1. In0.25Ga0.75As0.75Sb0.25/In0.125Ga0.875As0.6875Sb0.3125 heterojunction (substrate: InP(001)): HSE06+SOC electron barrier from the first layer into the second layer 0.0950 eV, hole barrier from the first layer into the second layer -0.0374 eV, computed band gap E_g of the first layer 0.534 eV, computed band gap E_g of the second layer 0.592 eV